compound & space group & system & method & result \\
\hline
SnSb$_{2}$Se$_{2}$Te$_{2}$ & R3m, #160 & sheet, 1 layer thick & PBE+D3(BJ) & electron effective mass m* 0.16 m_e \\
CoPtSi4 & P4/mmm & - & DFT-PBEsol & volume 14.1 Å³ per atom \\